a-HfO₂ slab with 6.7 surface OH per nm², reaction [C4H9S]* + MoCl5 → Cl* + [C4H9S]MoCl4 at a full inhibitor layer of butanethiol (bound by BuSH + OH* → C4H9S* + H2O; 3.3 per nm²), less one molecule per cell,, A = 1.19 nm², P = 10 Pa by transition-state theory on r2SCAN+rVV10 (remark: not checked against measurements; from a constrained structure, not a true saddle; in the adsorbed product the ligand only bridges to the surface; one patch of a glass that a learned potential made; the products lie above the transition state; with estimated vibrations) => log10 of the net rate per site in s⁻¹ at 250 °C, ignoring competing reactions 4.1, log10 of the net rate per site in s⁻¹ at 400 °C, ignoring competing reactions 4.1, log10 of the net rate per site in s⁻¹ at 550 °C, ignoring competing reactions 4.0
free pair of neutral niobium and ruthenium atoms, lowest state found, referenced to the free atoms by scalar-relativistic Hartree-Fock (remark: not checked against measurements) => interaction energy ΔE_int at 0.7 Å 883.7 eV, interaction energy ΔE_int at 0.8 Å 525.9 eV, interaction energy ΔE_int at 0.9 Å 308.4 eV, interaction energy ΔE_int at 1 Å 182.3 eV, interaction energy ΔE_int at 1.1 Å 109.0 eV, interaction energy ΔE_int at 1.2 Å 65.19 eV
Mo₃Si in Pm3̄n, titanium-for-molybdenum substitution by GGA-PBEsol (remark: not checked against measurements) => formation energy relative to the most stable Ti site in the extreme Mo-rich limit, where a native defect has zero formation energy 0.23 eV, formation energy relative to the most stable Ti site in the extreme Si-rich limit, where a native defect has zero formation energy 0.00 eV, ΔEf relative to the most stable Ti site (midpoint chemical potentials) 0.00 eV
amorphous InGaZnO4, O atom (neighbours Ga at 1.89 Å (which has 4 O), In at 2.12 Å (6 O), Zn at 2.17 Å (4 O), In at 2.19 Å (5 O); 2.78 Å from the defect) at an O vacancy (charge 0; the missing O was bonded to 1 In, 1 Ga and 2 Zn; nearest metals In at 1.7 Å, Zn at 1.9 Å, Zn at 2.1 Å, Ga at 2.6 Å and In at 3.3 Å), 1 eV broadening, energy scale calibrated to ZnO's measured peak by r2SCAN with a full core hole (remark: not checked against measurements; a learned potential made the glass) => oxygen K-edge photoabsorption cross section at peak 1 of 2 1.38 Mb, O K-edge XANES peak height (absolute cross section, 2nd of 2 peaks) 0.73 Mb
a Si dangling bond (backed by two Si and one O) near the interface of HfO2/SiO2 on Si(001), 0.6 Å into the Si from interface 1, the upper (001) face of Si against SiO2, total charge +1, reaction: Si-H + H in a bond of the channel → bare Si + H2 by HSE06 + transition-state theory with a kT/h prefactor (remark: one path at one site in one model; the reactants have a lower arrangement; this method missed its lab check) => log10 kf (kf in s⁻¹, ZPE-corrected) at 125 °C 2.7, log10 kf (kf in s⁻¹, ZPE-corrected) at 400 °C 7.1
the gas-phase dissociative ionization e⁻ + C2HF3 → CF2=CH⁺ + F + 2 e⁻, parent molecule: trifluoroethylene by CCSD(T)//ωB97X-D3(BJ) (remark: a ground state's spin is unsure) => thermodynamic threshold (T = 0 K) 15.43 eV
perovskite BaTiO₃:Hf (6 Hf_Ti per 8 f.u.), one quasi-random cell, stress-free, space group Pmc21, pseudocubic axes a ≤ b ≤ c, single domain at 0 K and fixed strain by LDA (remark: the same calculation in r2SCAN+rVV10 missed its lab check; the cell is polar, so this may be a frozen ferroelectric's response; its symmetry isn't settled) => average static permittivity ⟨εs⟩ 58.5, static relative permittivity along the a axis 69.6, εb(0) 69.7, static εr along c 36.2
one N atom replacing one O atom in amorphous In-Ga-Zn oxide (In:Ga:Zn atomic ratio 10:1:1), O site with d(O–Zn) = 1.97 Å, d(O–In) = 2.13, 2.21 Å and d(O–Ga) = 2.15 Å in the defect-free cell, εF at CBM, μ = ½E(N₂) and ½E(O₂) by HSE (remark: a learned potential made the glass; not checked against measurements, and a related check on crystals missed; a single hole may be bound too weakly; one site in one model) => formation energy in charge state 0 4.64 eV
gas-phase Al(CF₃)Cl₂ fragmentation yielding AlCl₂ and CF₃ by r2SCAN-D4//ωB97X-D3(BJ) (remark: not checked against measurements) => ΔE_diss(0 K) 2.97 eV
O interstitial in amorphous Ga₂O₃, site geometry at q = 0: peroxide, O(1)–Ga 1.93, 1.96 Å, O(2)–Ga 2.03, 2.12 Å, EF = EC, ½O₂ reference by HSE (remark: a learned potential made the glass; not checked against measurements, and a related check on crystals missed; one site in one model) => formation energy in charge state 0 1.31 eV, formation energy in charge state -2 -2.23 eV
gas-phase cleavage of the parent ion FSO₃H⁺ into the fragment ion SO₂(OH)⁺ and atomic F, parent molecule: fluorosulfonic acid by ωB97M-V//ωB97X-D3(BJ) (remark: not checked against measurements) => ΔE_diss(0 K) 2.03 eV
NH₂ on the bare copper (100) surface, associative (non-dissociative) adsorption at 0.99 nm⁻² by RPA@PBEsol//r2SCAN+rVV10 => adsorption energy, negative when adsorption is favourable -2.58 eV